First-principles data

Sr3Mg2In9 in C2/m by PBEsol => density of electronic states g(E) within roughly 0.4 eV on either side of the Fermi level 0.396 states/eV per atom